Calculated properties

When Hg2W3O8 (space group P63mc) is calculated with r2SCAN+U, the magnetic moment is 0.00 μB per atom.
When Nb6PdPt (space group Pm-3) is calculated with r2SCAN meta-GGA, the magnetic moment is 0.00 μB per atom.
When AgAl3As2Te2 (space group P-4m2) is calculated with r2SCAN meta-GGA, the magnetic moment is 0.00 μB per atom.
We ran r2SCAN meta-GGA on HfZrTi2P2 (space group Pmc21) (remark: the magnetic order is undecided) and found that its magnetic moment is 0.09 μB per atom.
When ScTa2O6 (space group P321) is calculated with r2SCAN meta-GGA, the magnetic moment is 0.11 μB per atom.
We ran r2SCAN meta-GGA on TiMo (space group Cmmm) and found that its magnetic moment is 0.00 μB per atom.
We ran HSE06 hybrid DFT on RbAgHfTe3 (space group P21/m) and found that its magnetic moment is 0.00 μB per atom.
When ScAl(BO3)2 (space group R-3) is calculated with r2SCAN meta-GGA, the magnetic moment is 0.00 μB per atom.
When BaPd2O4 (space group I41/a) is calculated with r2SCAN meta-GGA, the magnetic moment is 0.29 μB per atom.
We ran r2SCAN meta-GGA on MgTi(BO3)2 (space group R-3) and found that its magnetic moment is 0.00 μB per atom.
We ran r2SCAN meta-GGA on CdZrN2 (space group P3m1) and found that its magnetic moment is 0.00 μB per atom.
When LiCaSn (space group P-6m2) is calculated with r2SCAN meta-GGA, the magnetic moment is 0.00 μB per atom.
When Ba2Rh2Sn (space group C2/c) is calculated with r2SCAN meta-GGA, the magnetic moment is 0.00 μB per atom.
When CeCu2Zn3 (space group P6/mmm) is calculated with r2SCAN meta-GGA, the magnetic moment is 0.00 μB per atom.
When MgHgS2 (space group P-4m2) is calculated with r2SCAN meta-GGA, the magnetic moment is 0.00 μB per atom.
When delta-yttrium sesquisulfide is calculated with r2SCAN meta-GGA, the magnetic moment is 0.00 μB per atom.